DFT results

Calculations on a surface In atom (bonded to 3 O and 3 F; 1.5 Å below the surface's top heavy atom) of fluorinated (111) surface of cubic bixbyite In2O3 with 3.4 bridging F atoms per nm² with r2SCAN on r2SCAN+rVV10 geometries yield a Q_Bader of In (ground state) of 2.00 e and a Bader charge on In in the core-hole state, including the charge of the hole of 2.46 e.

With r²SCAN, we obtain for interstitial In in a-C:H (36 at.% H) (q = +1, cell-to-cell mean) (remark: the glass is a bond-switching model) a Bader charge of In at the transition state of migration of 0.74 e, a net spin moment at the migration saddle point of 0 Bohr magnetons, a first-neighbor distance of In at the saddle point for migration of 2.27 angstrom and a deformation energy of the glass at the diffusion transition state of 0.88 eV.

With r²SCAN, we obtain for a hydrogen–hydrogen defect pair (H_i–H_i) in zinc-blende InP (F-43m) (charge state 0) a ⟨q_Bader⟩ over 4 In atoms at 2.6 Å from the defect centre of 0.84 e, a ⟨q_Bader⟩ over 2 P atoms at 2.9 Å from the defect centre of -0.83 e, a ⟨q_Bader⟩ over 4 P atoms at 3.0 Å from the defect centre of -0.82 e and a ⟨q_Bader⟩ over 4 In atoms at 4.9 Å from the defect centre of 0.82 e.

With r²SCAN, we obtain for Au on Ga's site in InGaZnO4 (P2/m) (Ga and Zn ordered in rows, charge 0) a ⟨q_Bader⟩ over 2 In atoms at 3.6 Å from the defect centre of 1.94 e, a Bader effective charge of an individual Zn atom at a distance of 3.7 Å from the defect center of 1.32 e, a Bader effective charge of an individual O atom at a distance of 4.2 Å from the defect center of -1.31 e and a Bader effective charge of an individual O atom at a distance of 4.3 Å from the defect center of -1.31 e.

Calculations on an In adatom on suspended graphene containing a divacancy (DV) (adsorbed state, relaxed) with r2SCAN+rVV10 yield a Bader effective charge of In, positive for electron loss of 0.69 e, a m_Hirshfeld(In) of 0.00 Bohr magnetons, a total spin magnetic moment of 0 Bohr magnetons and a shortest In–C interatomic distance of 2.76 angstrom.

With r²SCAN, we obtain for indium interstitial in amorphous Ta36Si14N50 (inserted into the largest voids, then relaxed, average over sites) (remark: a learned potential made the glass) a Bader charge of In at its equilibrium site of 0.81 e, an atomic volume of In at its relaxed site from Bader analysis of 16.8 Å³, an In magnetic moment at the energy minimum of 0.0 Bohr magnetons and a nearest-neighbor distance of In in the relaxed structure of 2.23 angstrom.

With r2SCAN+rVV10, we obtain for one In atom on free-standing monolayer h-BN with a Stone-Wales defect (where it lands from below) (remark: the atom heals the defect) a Bader effective charge of In, positive for electron loss of 0.06 e, a m_Hirshfeld(In) of 0.81 Bohr magnetons, a total spin magnetic moment of 1 Bohr magnetons, a shortest In–N interatomic distance of 2.98 angstrom and a shortest In–B interatomic distance of 3.28 angstrom.

With r2SCAN on r2SCAN+rVV10 geometries, we obtain for an In atom (in C2H6In; bonded to 2 C, and to 2 O of the surface) of the adsorbed product of the step O-H* + InMe3 → O-InMe2* + CH4 on hydroxylated (001) surface of anatase TiO2 with 4.7 terminal OH groups per nm² (surface concentration Γ = 0.78 nm⁻²) (remark: the real surface's full reconstruction is left out; the product may have lower forms) a Q_Bader of In (ground state) of 1.39 e, a Bader charge on In in the core-hole state, including the charge of the hole of 1.81 e and a number of electrons gained by the adsorbate on core-hole formation from Bader analysis, which overestimates the charge transfer of 0.21.

With r2SCAN+rVV10, we obtain for one In atom on a free-standing 1H-MoS2 sheet with an O impurity on one S site of the upper surface (as adsorbed, bottom-side approach) a Bader effective charge of In, positive for electron loss of 0.73 e and a shortest In–S interatomic distance of 2.87 angstrom.

Calculations on In on Ag's site in Ag (Fm-3m) (108-site supercell) with r²SCAN yield a QTAIM atomic charge q(In) of 0.47 e, a d_min(In-Ag) of 2.93 angstrom, an off-centre shift of indium relative to its lattice site of 0.00 angstrom, a nearest-neighbour coordination of indium of 12, an Ω_rel of 3.2 Å³ and an isotropic part of the elastic dipole tensor of 2.1 eV.

Calculations on an In atom (in C2H6In; bonded to 2 C, and to 3 Ir of the surface) of the adsorbed product of the step InMe3 → InMe2* + Me* on bare Ir(111) (coverage 0.98 per nm²) with r2SCAN on r2SCAN+rVV10 geometries (remark: the product may have lower forms) yield a Q_Bader of In (ground state) of 1.06 e, a Bader charge on In in the core-hole state, including the charge of the hole of 1.27 e and a number of electrons gained by the adsorbate on core-hole formation from Bader analysis, which overestimates the charge transfer of 0.77.

With r2SCAN on r2SCAN+rVV10 geometries, we obtain for an In atom (in C2H6In; bonded to 2 C, and to 2 N of the surface) of the adsorbed product of the step N-H* + InMe3 → N-InMe2* + CH4 on β-Si3N4(0001) with 6.0 NH2 and 6.0 NH per nm² (coverage 0.67 per nm²) (remark: the product may have lower forms) a Q_Bader of In (ground state) of 1.44 e, a Bader charge on In in the core-hole state, including the charge of the hole of 1.80 e and a number of electrons gained by the adsorbate on core-hole formation from Bader analysis, which overestimates the charge transfer of 0.32.

With r2SCAN on r2SCAN+rVV10 geometries, we obtain for an In atom (in C2H6In; bonded to 2 C, and to Si of the surface) of the adsorbed product of the step Si-H* + InMe3 → Si-InMe2* + CH4 on Si(100)-(2×1):H with H–Si–Si–H dimers (surface concentration Γ = 0.85 nm⁻²) (remark: the product may have lower forms) a Q_Bader of In (ground state) of 0.96 e, a Bader charge on In in the core-hole state, including the charge of the hole of 1.13 e and a number of electrons gained by the adsorbate on core-hole formation from Bader analysis, which overestimates the charge transfer of 0.54.

With r²SCAN, we obtain for In substituting for Ru at the unstable stacking fault for 1/3[1-100] slip on (0001) in Ru (P63/mmc) a Bader charge of In at the site nearest the fault plane of 0.55 e, a d_min(In–X) at the site nearest the fault plane, X = any neighboring atom of 2.695 angstrom, a QTAIM charge of In at a site remote from the fault of 0.58 e, a shortest interatomic distance to In at a site far from the fault of 2.726 angstrom and a relaxation volume at a bulk-like site far from the fault plane of 5.6 Å³.

With r²SCAN, we obtain for In_Rh at the ISF on the (111) plane in Rh (Fm-3m) a Bader charge of In at the site nearest the fault plane of 0.81 e, a d_min(In–X) at the site nearest the fault plane, X = any neighboring atom of 2.732 angstrom, a QTAIM charge of In at a site remote from the fault of 0.81 e, a shortest interatomic distance to In at a site far from the fault of 2.73 angstrom and a relaxation volume at a bulk-like site far from the fault plane of 5.4 Å³.

Calculations on lone indium atom on a free-standing one-layer 1H-WSe2 membrane with a top-side Se vacancy dimer (adsorbed from above) with r2SCAN+rVV10 yield a Bader effective charge of In, positive for electron loss of 0.46 e, a m_Hirshfeld(In) of 0.05 Bohr magnetons, a total spin magnetic moment of 1 Bohr magnetons and a shortest In–W interatomic distance of 3.27 angstrom.

Calculations on gallium-site titanium in CuAu-I ordered InGaAs2 (P-4m2) (In and Ga in alternate (001) planes (the real alloy is mostly random), charge +1, atom: In with 4 As at 2.62 to 2.67 Å, 4.2 Å from the defect) with r²SCAN yield a QTAIM atomic charge of In in the ground state of 0.71 e and a Δq_Bader(In) relative to the pristine bulk of 0.00 e.

Calculations on In replacing Re at the I2 fault, (0001) plane, in Re (P63/mmc) with r²SCAN yield a Bader charge of In at the site nearest the fault plane of 0.42 e, a d_min(In–X) at the site nearest the fault plane, X = any neighboring atom of 2.84 angstrom, a QTAIM charge of In at a site remote from the fault of 0.32 e, a shortest interatomic distance to In at a site far from the fault of 2.805 angstrom and a relaxation volume at a bulk-like site far from the fault plane of 4.1 Å³.

Calculations on In on Si's site in WSi2 (I4/mmm) with r²SCAN yield a QTAIM atomic charge q(In) of 0.29 e, a magnetic moment on the In atom of 0.0 Bohr magnetons, an Ω_rel of 9.2 Å³, a d_min(In-Si) of 2.65 angstrom and a d_min(In-W) of 2.67 angstrom.

Calculations on an In atom (in CH3In; bonded to C, and to Ta of the surface) of reacted InMe3 (split into CH3In (on Ta) and 2 × CH3 (on Ta)) on clean, distorted cubic TaN(100) surface (surface concentration Γ = 0.65 nm⁻²) with r2SCAN on r2SCAN+rVV10 geometries (remark: the thin slab distorts; the surface is metastable, as it has a lower form; other products may be lower) yield a Q_Bader of In (ground state) of 0.65 e, a Bader charge on In in the core-hole state, including the charge of the hole of 0.62 e and a number of electrons gained by the adsorbate on core-hole formation from Bader analysis, which overestimates the charge transfer of 1.00.

Calculations on indium antimonide (InSb) (F-43m) with r²SCAN yield a Bader charge of In (on the site beside 4 Sb) of 0.52 e and a Bader charge of Sb (on the site beside 4 In) of -0.52 e.

Calculations on indium interstitial in amorphous Al3O3N (in the +3 charge state, mean over the most stable site of each cell) with r²SCAN (remark: a learned potential made the glass) yield a Bader effective charge of In, positive for electron loss of 1.81 e and a total spin magnetic moment of 0 Bohr magnetons.

Calculations on In solute atom at an Si lattice site, coherent TB on (111), in SiC (F-43m) (twinned by rotation, not reflection, net charge -1) with r²SCAN yield a Bader charge of In at the site nearest the fault plane of 1.24 e, a d_min(In–X) at the site nearest the fault plane, X = any neighboring atom of 2.124 angstrom, a QTAIM charge of In at a site remote from the fault of 1.24 e and a shortest interatomic distance to In at a site far from the fault of 2.123 angstrom.

Calculations on In solute atom at an B lattice site, coherent TB on (111), in BAs (F-43m) (twinned by rotation, not reflection, net charge 0) with r2SCAN (VASP) yield a Bader charge of In at the site nearest the fault plane of 0.6 e, a minimum In–As separation for the site nearest the fault plane of 2.417 angstrom, a distance of the In atom from its nominal position when occupying the site nearest the fault plane of 0.03 angstrom, a QTAIM charge of In at a site remote from the fault of 0.6 e, a shortest In–As bond length far from the fault of 2.414 angstrom and an In off-site displacement (far from the fault plane) of 0.01 angstrom.

With r²SCAN, we obtain for In on W's site at the top of the slip by 1/2[1-11] on (110) in W (Im-3m) a Bader charge of In at the site nearest the fault plane of 0.04 e, a d_min(In–X) at the site nearest the fault plane, X = any neighboring atom of 2.795 angstrom, a QTAIM charge of In at a site remote from the fault of 0.10 e, a shortest interatomic distance to In at a site far from the fault of 2.809 angstrom and a relaxation volume at a bulk-like site far from the fault plane of 3.4 Å³.

Calculations on one indium atom on an unsupported 1T-phase SnS2 monolayer with one sulfur vacancy on the upper side (adsorbed from above) with r2SCAN+rVV10 yield a Bader effective charge of In, positive for electron loss of 0.61 e, a m_Hirshfeld(In) of 0.00 Bohr magnetons, a total spin magnetic moment of 1 Bohr magnetons, a shortest In–S interatomic distance of 2.89 angstrom and a shortest In–Sn interatomic distance of 3.05 angstrom.

With r²SCAN, we obtain for In_Si at the (0001) stacking fault in tantalum silicide (TaSi2) (P6222) (fault vector 1/6[2-1-10]) a Bader charge of In at the site nearest the fault plane of 0.04 e, a d_min(In–X) at the site nearest the fault plane, X = any neighboring atom of 2.678 angstrom, a QTAIM charge of In at a site remote from the fault of 0.01 e, a shortest interatomic distance to In at a site far from the fault of 2.653 angstrom and a relaxation volume at a bulk-like site far from the fault plane of 9.3 Å³.

Calculations on an In atom (bonded to 3 Cl, and to 2 O of the surface) of intact adsorbed InCl3 on surface-hydroxylated (0001) α-Al2O3 (areal density of bridging OH = 15.3 nm⁻²) (surface concentration Γ = 0.73 nm⁻²) with r2SCAN on r2SCAN+rVV10 geometries yield a Q_Bader of In (ground state) of 1.80 e, a Bader charge on In in the core-hole state, including the charge of the hole of 2.18 e and a number of electrons gained by the adsorbate on core-hole formation from Bader analysis, which overestimates the charge transfer of 0.23.

With r²SCAN, we obtain for indium interstitial in amorphous Ta2O5 (in the +1 charge state, mean over the most stable site of each cell) (remark: a learned potential made the glass) a Bader effective charge of In, positive for electron loss of 0.92 e and a total spin magnetic moment of 0 Bohr magnetons.

Calculations on an In atom (in CH4InO; bonded to O and C, and to 2 O of the surface) of the adsorbed product of the step O-InMe2* + H2O → O-InMe(OH)* + CH4 (earlier: InMe3 binds at O-H and loses Me as CH4) on hydroxylated w-ZnO(0001) with a bridging OH coverage of 5.6 nm⁻² (surface concentration Γ = 0.92 nm⁻²) with r2SCAN on r2SCAN+rVV10 geometries (remark: the slab has an unscreened polarization field; the product may have lower forms) yield a Q_Bader of In (ground state) of 1.62 e, a Bader charge on In in the core-hole state, including the charge of the hole of 2.02 e and a number of electrons gained by the adsorbate on core-hole formation from Bader analysis, which overestimates the charge transfer of 0.34.

With r²SCAN, we obtain for an indium–fluorine defect pair (In_Hf–F_O) in baddeleyite-type HfO2 (charge 0, on the O site with 3 Hf at 2.04 to 2.14 Å, atom: In with 6 O at 2.10 to 2.33 Å and 1 F at 2.37 Å, part of the defect) a QTAIM atomic charge of In in the ground state of 2.02 e.

With r²SCAN, we obtain for aluminum-site indium in Al3Sc intermetallic (Pm-3m) a QTAIM atomic charge q(In) of -1.01 e, a magnetic moment on the In atom of 0.0 Bohr magnetons, an Ω_rel of 6.9 Å³, a d_min(In-Sc) of 2.93 angstrom and a d_min(In-Al) of 2.94 angstrom.